We ran DFT-r2SCAN on HfO8Sn3 [#3] and found that its harmonic average of the effective mass of holes over crystal directions is 2.413 m_e and its alloy formation enthalpy from the Pbcn parent compounds SnO2 and HfO2 is 9.360 meV per atom.
Measurements on CuOSeY (P4/nmm) find an optical gap of 2.58 eV (polycrystal, bulk sample). We ran DFT (LDA) on CuOSeY [#129] and found that its calculated bandgap energy is 1.13 eV.
We ran DFT-r2SCAN on the (100) surface of Al5As3Sb2 [Imm2] (8.3 Å film) and found that its E_vac − E_CBM is 4.05 eV.
When AuGa4Ir3Sr2 [#21] is calculated with DFT-PBEsol, the DOS near EF (about ±0.4 eV) is 0.465 states/eV per atom.
When Pb_{Sn} in Ir2La5Sn [#69] (site fraction 1/4) is calculated with DFT-r2SCAN, the DOS near EF (about ±0.4 eV) is 0.905 states/eV per atom.
We ran DFT-r2SCAN on Pd_{Au} (5-fold site) in Au3BiGa4Sr2 [#21] (site fraction 1/9) and found that its a is 6.401 Å, its length of lattice vector b is 6.445 Å, its lattice parameter c is 11.00 Å, its ⟨d⟩ from the doped site to its 5 NNs is 2.519 Å and its per-atom volume change ΔV/V0 is -0.513 %.
When neutral Li_{i} in cubic perovskite Cl3MnTl [#221] (supercell size: 30 atoms, reference: pure elements) is calculated with DFT-r2SCAN, the formation enthalpy is 0.26 eV.
When Zn_{Co} in Co2FeSi [#225] (site fraction 1/16) is calculated with DFT-r2SCAN, the a is 5.623 Å, the ⟨d⟩ from the doped site to its 8 NNs is 2.483 Å and the per-atom volume change ΔV/V0 is 1.233 %.